[HSE06 hybrid DFT] Cu2ZnGeS2TeSe in P1: energy of mixing ΔE_mix (reference states: Cu2ZnGeS2Te2 and Cu2ZnGeS2Se2, both in space group C2) = 7.154 meV/atom
[HISS+SOC] Cu4Ge2S4Se3TeZn2 in No. 1 (remark: doubtful: it includes the strain energy of another functional's geometry): energy of mixing ΔE_mix (reference states: Cu2ZnGeS2Te2 and Cu2ZnGeS2Se2, both in space group C2) = 7.111 meV/atom